{"compound": "Cd6HgS5Se2", "space_group": "R3m", "system": "neutral Se vacancy (next to 1 Cd and 3 Hg), 42-atom cell", "method": "vdW-DF3-opt1", "theoretical largest eigenvalue gap in the neighborhood of the Fermi level [eV]": 0.560, "theoretical energy of the lowest unoccupied state relative to the highest occupied state [eV]": 0.560}
{"compound": "SnPt2SSe5", "space_group": "P3m1", "method": "r2SCAN+rVV10", "theoretical largest eigenvalue gap in the neighborhood of the Fermi level [eV]": 0.275, "theoretical energy of the lowest unoccupied state relative to the highest occupied state [eV]": 0.275}